SevenNet-l3i5 (machine-learned potential) gives CMn8N (space group Fm-3m, #225) a lowest zone-centre optic mode frequency (negative when imaginary) of 77.04 cm⁻¹. DFT-LDA gives B2 CoTi a net spin moment of 0.00 μB per atom. r2SCAN meta-GGA predicts that Mn2CoAl intermetallic (space group F-43m, #216) (biaxial ε_∥ = +3%, (110) plane) (remark: doubtful: the run may have ended in a false, metastable or unconverged electronic or spin state) has a lowest zone-centre optic mode frequency (negative when imaginary) of 128.8 cm⁻¹. r2SCAN meta-GGA predicts that Heusler Fe2SiTi has a V/N of 11.2 Å^3/atom.